First-principles data

[PET-MAD-S 1.6 (machine-learned potential)] HfZrGa2 (I41md): energy relative to the I-4m2 order = 0.381 meV/atom
[DFT-PBEsol] CsLiCdSe₂ (P2/m, No. 10) (remark: doubtful: it relaxed to a cell whose proportions differ from the given one's by over 8%): energy relative to the I-4m2 order = 12.63 meV/atom
[DFT (LDA)] CaCoNiSi₂ (Imma, No. 74) (remark: doubtful: it includes the strain energy of another functional's geometry): energy relative to the I-4m2 order = -9.677 meV/atom
[vdW-DF-cx] Au₃AgIn₃Sb₂ (C222, No. 21) (remark: doubtful: it includes the strain energy of another functional's geometry): energy relative to the I-4m2 order = 3.461 meV/atom
[DFT-r2SCAN] In₂Ga₂BAs₅ (Imm2, No. 44), Imm2 atomic arrangement with 60% mixed pairs: energy relative to the I-4m2 order = -3.756 meV/atom
[optB88-vdW] Sc₄SiPS₂ (Fmmm, No. 69) (remark: doubtful: it includes the strain energy of another functional's geometry): energy relative to the I-4m2 order = 11.54 meV/atom
[optB88-vdW] ordered Cs₀.₅Rb₀.₅AgBr₃ (P4/mmm, No. 123), P4/mmm atomic arrangement with 67% mixed pairs (remark: doubtful: it includes the strain energy of another functional's geometry): energy relative to the I-4m2 order = -0.868 meV/atom